DFT results

At the PET-OMAD-S (machine-learned potential) level, the (11-20) surface of Sn4GeSeTe4 (R3m) (6.6 Å film) shows a surface energy of 0.47 J/m2. According to PBE, the (110) surface of zinc-blende ZnSe (F-43m) (10.0 Å film) (remark: doubtful: it includes the strain energy of another functional's geometry) has a surface energy of 0.31 J/m2. In experiments on it, the surface energy is 0.6 J/m² ((110) face, fracture energy, fracture experiments). At the r2SCAN level, the (010) MgGeP₂ surface (Pna2₁, no. 33) (4.1 Å thick layer) shows a surface energy of 0.64 J/m2. According to SevenNet-l3i5 (machine-learned potential), the (110) PtNiSi surface (F4̄3m, no. 216) (5.9 Å thick layer) has a surface energy of 1.34 J/m2. At the r2SCAN level, the (110) TiRuNiAl surface (P4mm, no. 99) (6.4 Å thick layer) (remark: doubtful: it includes the strain energy of another functional's geometry) shows a surface energy of 2.08 J/m2. According to r2SCAN, the (100) surface of theta-Al2O3 (C2/m) (11.6 Å film) has a surface energy of 0.80 J/m2. Experiment gives Al2O3 (phase not stated) a mean surface energy of 0.9 J/m². According to PBEsol, the (101̄0) NiAs-type CrSb surface (13.9 Å thick layer) (remark: doubtful: it includes the strain energy of another functional's geometry) has a surface energy of 1.16 J/m2. At the r2SCAN level, the (112̄0) wurtzite CdS surface (P6₃mc, no. 186) (10.3 Å thick layer) (remark: doubtful: it includes the strain energy of another functional's geometry) shows a surface energy of 0.43 J/m2. According to optB86b-vdW, the (101) surface of CaCo2Ge2 (I4/mmm) (11.1 Å film) (remark: doubtful: it includes the strain energy of another functional's geometry) has a surface energy of 1.74 J/m2. According to PBE, the (10-10) surface of AuCuSn2 (P-3m1) (3.7 Å film) has a surface energy of 0.51 J/m2. At the PBE level, the (11-20) surface of rhombohedral Sb (R-3m) (4.4 Å film) shows a surface energy of 0.25 J/m2. According to r2SCAN, the (010) Sc₃In₂GaN₆ surface (C2/m, no. 12) (4.8 Å thick layer) has a surface energy of 2.36 J/m2. At the PBEsol level, the (112̄0) MoN surface (P6₃/mmc, no. 194) (5.7 Å thick layer) shows a surface energy of 2.61 J/m2. At the MACE-MPA-0 (machine-learned potential) level, the (110) rutile GeO₂ surface (P4₂/mnm, no. 136) (15.7 Å thick layer) shows a surface energy of 0.96 J/m2. At the PBE level, the (112̄0) Ga₂AlAsSb₂ surface (P3m1, no. 156) (8.6 Å thick layer) shows a surface energy of 0.46 J/m2. At the PBEsol level, the (100) MgZn₂Te₃ surface (Imm2, no. 44) (10.9 Å thick layer) shows a surface energy of 0.33 J/m2. According to PBEsol, the (010) surface of monoclinic NaOH (P21/m) (8.4 Å film) has a surface energy of 0.42 J/m2. According to PBE, the (101̄1) ilmenite-type NaNbO₃ surface (R3̄, no. 148) (13.4 Å thick layer) has a surface energy of 0.57 J/m2. At the SevenNet-0 (machine-learned potential) level, the (010) SnS surface (Pnma, no. 62) (8.1 Å thick layer) shows a surface energy of 0.24 J/m2. At the SevenNet-l3i5 (machine-learned potential) level, the (001) surface of Th2S3-type Ti2O3 (Pnma) (16.4 Å film) shows a surface energy of 1.58 J/m2. According to r2SCAN, the (100) surface of TaVNbWO8 (Imm2) (10.0 Å film) has a surface energy of 1.32 J/m2. According to PET-OMat-S (machine-learned potential), the (001) CaC₂ surface (I4/mmm, no. 139) (15.8 Å thick layer) has a surface energy of 0.65 J/m2. According to PBE, the (110) GaSb-I surface (4.3 Å thick layer) (remark: doubtful: it includes the strain energy of another functional's geometry) has a surface energy of 0.38 J/m2. According to PET-OMat-S (machine-learned potential), the (010) TaV₂W₃ surface (Cmmm, no. 65) (4.4 Å thick layer) has a surface energy of 2.74 J/m2.